Simulation summary

At the one-shot HSE06 on r²SCAN+rVV10 orbitals and geometries level, a free-standing (110) film of 6 cation layers cut from tetragonal (P42/nmc) HfO2 (indexed on a 3.6 × 3.6 × 5.2 Å cell, in-plane lattice relaxed, with areas as cut, bare, held to its symmetry) (remark: not checked against measurements; keeps its phase only while its symmetry is held; the k-mesh can miss a band edge) shows an ionisation energy (mean of both faces) of 8.51 eV, an electron affinity (mean of both faces) of 3.16 eV and a calculated band gap (counting any surface states) of 5.35 eV.
According to PBEsol, a single Cu adatom on Ir(110) has a distance to the nearest Ir atom (at its lowest site) of 2.47 Å, a height above the clean surface's outermost atom (at its lowest site) of 1.19 Å, a Bader charge (at its lowest site) of 0.20 e and a magnitude of its Hirshfeld spin moment (at its lowest site) of 0.00 μB.
According to CCSD(T)//ωB97X-D3(BJ), gaseous TaF2(OH) (name: difluoro(hydroxo)tantalum) (remark: not checked against measurements) has a vertical ionization energy of 7.64 eV, an adiabatic ionization energy of 7.57 eV, an adiabatic electron affinity of 0.54 eV and an anion vertical detachment energy of 1.15 eV.
According to PBEsol ΔSCF on r²SCAN geometries, Zn-site Cu complexed with a missing O atom in wurtzite zinc(II) oxide (charge +1, atom: Zn with 3 O at 1.89 to 1.90 Å, 2.4 Å from the defect) (remark: such values missed their lab check, which had only other elements) has a core-level Zn 2p binding-energy shift (relative to the perfect crystal) of 1.18 eV.
According to HSE06 on r²SCAN geometries, a Ga atom (neighbours O at 1.92, 1.96, 2.02, 2.08, 2.10 and 2.21 Å; nearest metal Zn at 2.96 Å; 4.66 Å from the defect) at an O vacancy (charge +1; the missing O was bonded to 1 Ga and 2 Zn; nearest metals Zn at 1.7 Å, Ga at 1.9 Å, Zn at 2.1 Å, Ga at 3.1 Å and Ga at 3.4 Å) in amorphous Ga-Zn mixed oxide with a molar Ga-to-Zn ratio of 1:1 (remark: not checked against measurements; a learned potential made the glass; this method's Ga and In couplings were 30 to 70% too small in two measured radicals; the isotropic part lacks core polarization; this form is never the stable one in HSE06) has an isotropic ⁶⁹Ga hyperfine coupling of 21.2 MHz, a principal ⁶⁹Ga hyperfine value (smallest in size) of 20.3 MHz, a principal ⁶⁹Ga hyperfine value (middle in size) of 20.4 MHz and a principal ⁶⁹Ga hyperfine value (largest in size) of 22.9 MHz.
At the r2SCAN level, Zr5CuSb3 (P63/mcm) (r2SCAN structure) shows a mean Fermi velocity of 4.03 ×10⁵ m/s.
At the PBEsol ΔSCF on HSE06 geometries level, a Si atom (bonded to 3 O at 1.63 to 1.65 Å and 1 Si at 2.39 Å; 1.8 Å from the defect's centre; 0.1 Å into the amorphous SiO2 from the interface) at a Si vacancy (charge 0; 0.6 Å into the Si from the interface) in a stack of SiO2 on Si(001) (model 3) (remark: atoms' shifts narrowly missed their lab check; one small model of the interface; includes a wider rearrangement of the stack; atoms move off their sites; the frozen core made Si's shifts 12% too large in test molecules) shows a core-level Si 2p binding-energy shift (relative to the same atom without the defect) of 2.85 eV, an initial-state part of the Si 2p shift (relative to the same atom without the defect) of 1.82 eV and a final-state (screening) part of the Si 2p shift (relative to the same atom without the defect) of 1.03 eV.
According to transition-state theory on HSE06-D3(BJ)//r²SCAN+rVV10, the reaction N-H* + Hf(NEtMe)4 → N-Hf(NEtMe)3* + HNEtMe (first ligand exchange) on α-cristobalite SiO2(101) at a coverage of 4.9 NH2 nm⁻² (1.63 nm² cell) (remark: r2SCAN+rVV10 missed its lab check on barriers; the surface is metastable, as it has a lower form) has a log10 of the rate constant of crossing the barrier in s⁻¹ (from the adsorbed state, 100 °C) of 5.2, a log10 of the rate constant of crossing the barrier in s⁻¹ (from the adsorbed state, 200 °C) of 6.7, a log10 of the rate constant of crossing the barrier in s⁻¹ (from the adsorbed state, 300 °C) of 7.7 and a log10 of the rate constant of crossing the barrier in s⁻¹ (from the adsorbed state, 400 °C) of 8.4.
At the HSE06 level, B on Si's site next to interstitial Mn in diamond cubic Si (Fd-3m) (in its lowest form at each charge) shows a change in formation energy at a hydrostatic volume change of -1.5% (charge 0) of -96 meV, a change in formation energy at a hydrostatic volume change of +1.5% (charge 0) of 91 meV, a change in formation energy at -2% biaxial strain in the (001) plane in the most favourable orientation (charge 0) of -192 meV, a change in formation energy at +2% biaxial strain in the (001) plane in the most favourable orientation (charge 0) of 117 meV, a change in formation energy at -1% strain under uniaxial stress along [110] in the most favourable orientation (charge 0) of -51 meV and a change in formation energy at +1% strain under uniaxial stress along [110] in the most favourable orientation (charge 0) of 17 meV.
According to PBE0-D3(BJ), gaseous AlPhCl2 has a Al-C distance (centre to ligand) of 1.918 Å, a Al-Cl distance (centre to ligand) of 2.088 Å, an intrinsic atomic orbital charge on the central Al of 1.04 e and a Bader charge on the central Al of 2.35 e.
According to harmonic transition-state theory on RPBE//rev-vdW-DF2, CH2C(C)C(C)CH2O* dissociation to CH2C(C)C(C)CH2* + O* on O/Ru(0001) with an initial coverage of 11.8 O atoms/nm² (1.02 nm² cell) has a log10 of the forward rate constant in s⁻¹ (200 °C) of 6.7, a log10 of the forward rate constant in s⁻¹ (300 °C) of 7.9, a log10 of the forward rate constant in s⁻¹ (400 °C) of 8.7 and a log10 of the backward rate constant in s⁻¹ (300 °C, per site at unit coverages) of -3.8.
At the PBE0-D3(BJ) level, the gas-phase reaction SbH2(NEt2) → SbH3 + EtN=CHMe shows a magnitude of the transition state's imaginary frequency of 826 cm-1, a C-H distance in the transition state (breaking bond) of 2.011 Å, a Sb-N distance in the transition state (breaking bond) of 2.173 Å and a Sb-H distance in the transition state (forming bond) of 2.101 Å.
According to LAK on r²SCAN geometries, an O atom (bonded to 3 Ga and 1 Zn; 3.69 Å from the defect) at interstitial H (charge -1; as H on metal; nearest metals Zn at 1.6 Å, Zn at 1.7 Å, In at 3.2 Å, In at 3.4 Å and Zn at 3.4 Å) in amorphous InGaZnO4 with a low mass density of 5.53 g cm⁻³ (remark: such values missed their lab check; a learned potential made the glass; usually not the lowest form at this charge) has a quadrupole coupling C_Q of ¹⁷O of 3.62 MHz.
According to ωB97M-V/SMD//B3LYP-D4, the oxidation of the Si–Si bond in the silicon cluster model SiH2(SiH3)-SiH3 by HO2⁻ in aqueous solution (3 further explicit waters, etchant at 1 mol/L, multistep oxidation) (remark: this method missed its lab check) has a Gibbs energy barrier at 25 °C (largest rise from the reactants or any minimum reached first) of 48.7 kJ/mol, a log10 of the Eyring rate per bond in s⁻¹ (25 °C, 1 mol/L of etchant) of 4.3 and a log10 of the second-order Eyring rate constant per bond in L mol⁻¹ s⁻¹ (25 °C, dilute limit) of 4.3.
According to transition-state theory on ωB97M-V//r²SCAN+rVV10, the reaction [C5H7O2]* + Mo(CO)6 → [C5H7O2]Mo(CO)5* + CO at a full inhibitor layer of acetylacetone (enol) (bound by Hacac + OH* → C5H7O2* + H2O; 3.6 per nm²) on amorphous Al2O3 surface bearing 7.2 OH groups per nm² (1.11 nm² cell, gas at 10 Pa) (remark: not checked against measurements; one patch of a glass that a learned potential made; the slab has a lower form; with estimated vibrations) has a Arrhenius activation energy of the reaction from the adsorbed state (250 °C) of 1.22 eV, a log10 of the rate constant of the reaction from the adsorbed state in s⁻¹ (250 °C) of 1.2, a log10 of the reverse rate constant in s⁻¹ (250 °C) of 8.7 and a log10 of the reaction probability per collision (250 °C) of -11.3.
According to rev-vdW-DF2 + harmonic transition-state theory, outward diffusion of H at the Al-terminated γ-TiAl(110) surface (indices of the four-atom cell, 1.5 H atoms/nm², from its most stable site 2.15 to 4.3 Å deep to that up to 2.15 Å deep, no tunneling) (remark: not checked against measurements) has a log10 of the rate constant in s⁻¹ (200 °C) of 11.6, a log10 of the rate constant in s⁻¹ (300 °C) of 11.9 and a log10 of the rate constant in s⁻¹ (400 °C) of 12.1.
At the transition-state theory on rev-vdW-DF2//r²SCAN+rVV10 level, the reaction MoOCl4 → MoOCl3* + Cl* at a full inhibitor layer of 3-hexyne (bound by hexyne → C6H9* + ½ H2; 3.3 per nm²), less one molecule per cell, on bare Mo(110) surface (1.54 nm² cell, gas at 10 Pa) (remark: not checked against measurements; an upper limit; other bonds change too; with estimated vibrations) shows a log10 of the net rate per site in s⁻¹, ignoring competing reactions (250 °C) of 4.2, a log10 of the net rate per site in s⁻¹, ignoring competing reactions (400 °C) of 4.1 and a log10 of the net rate per site in s⁻¹, ignoring competing reactions (550 °C) of 4.1.
At the ωB97M-V//ωB97X-D3(BJ) level, the electron-impact fragmentation of CHFBr gas into the cation CFBr⁺ and the atomic anion H⁻ (remark: not checked against measurements) shows a thermochemical threshold energy at 0 K of 12.28 eV.
According to r2SCAN, Ge (Fd-3m) with B on 1.56% of the Ge sites (6.8×10²⁰ cm⁻³) (periodic array of neutral dopants, at the undoped r2SCAN lattice, conduction band edge taken at L) (remark: not checked against measurements) has a change from spin-orbit coupling in the Fermi level's depth in the band (undoped host with as many holes in rigid bands) of 0.091 eV.
According to PBE0-D3(BJ)//ωB97X-D3(BJ), the gas-phase ion-pair formation e⁻ + Al(CH2tBu)Cl2 → Al(CH2tBu)Cl⁺ + Cl⁻ + e⁻ (remark: not checked against measurements) has a thermochemical threshold energy at 0 K of 7.84 eV.
At the rev-vdW-DF2 level, the sublimation Cu2(C11H23N2O)2(s) → Cu2(C11H23N2O)2(g) (C11H23N2O has SMILES CC(C)N=C([N-]C(C)C)OC(C)(C)C) (molecular crystal, space group Pbca, 4 formula units per primitive cell) (remark: this method missed its lab check on differences between like compounds; this functional's sublimation energies depend on the pseudopotentials) shows a static sublimation energy (no vibrations) of 161.9 kJ/mol, a sublimation enthalpy at 298 K of 157.7 kJ/mol, an energy to separate the crystal into unrelaxed molecules of 176.4 kJ/mol and an energy change of a free molecule on relaxing from its shape in the crystal of -14.5 kJ/mol.
According to r²SCAN+rVV10, a neutral In atom on Ga's site in bare (10-10) face of GaN with +3.0% strain parallel to the surface (1.40 nm² cell) has a Bader charge of the In atom (in the top atomic layer) of 1.46 e, a Bader charge of the In atom (in the second atomic layer) of 1.59 e, a Bader charge of the In atom (in the third atomic layer) of 1.53 e, a Bader charge of the In atom (in the fourth atomic layer) of 1.57 e and a Bader charge of the In atom (in the sixth atomic layer) of 1.57 e.
At the r²SCAN+rVV10 level, initially bare TiN(111), ending in Ti, after replacing 3.2 N per nm² by 3 Cl each (0.93 nm² cell) (remark: from a provisional projection; r2SCAN+rVV10's magnetism here may be an artefact) shows a mean Cl-Ti ICOHP (added Cl bonded to 3 Ti) of -2.36 eV and a mean Cl-Ti bond order ICOBI (added Cl bonded to 3 Ti) of 0.36.
At the r²SCAN ΔSCF on r²SCAN+rVV10 geometries level, an O atom (in C5H7O2, which has no bond to the surface; bonded to C; accepting 3 H bonds from N; one of 2 alike) of reacted acetylacetone (enol) (split into C5H7O2 (with no bond to the surface) and H (on N)) on Si3N4(0001) (β phase, NH2: 6.0 nm⁻², NH: 6.0 nm⁻²) (coverage 0.67 per nm²) (remark: not checked against measurements; other products may be lower) shows a core-level O 1s binding-energy shift (relative to O bonded to C in gaseous Hacac) of -2.60 eV, an initial-state part of the O 1s shift (relative to O bonded to C in gaseous Hacac) of -1.42 eV and a final-state (screening) part of the O 1s shift (relative to O bonded to C in gaseous Hacac) of -1.18 eV.